DFT results

| Compound | Case | Method | Remark | Nuclear quadrupole coupling constant C_Q of ¹⁷O [MHz] |
|---|---|---|---|---|
| amorphous InGaZnO4 | O atom (bonded to 2 In, 1 Ga and 1 Zn at 1.86 to 2.59 Å), sample 7, generated by quenching, no defect introduced | HSE06 on r2SCAN geometries | such values missed their lab check; a learned potential made the glass | -2.48 |